crystal; case; method; remark; emission linewidth at 0 K for electron capture by the +5 charge state [eV]
monoclinic HfO₂; P incorporated on the O sublattice, on the O site with 3 Hf neighbours at a mean 2.08 Å, net spin 0 μB at charge +5 and 1 μB at charge +4, in a metastable form at charge +4; hybrid DFT (HSE06); "it has rearranged away from the named sites; one charge is never the lowest (negative U); such values missed their lab check"; 0.45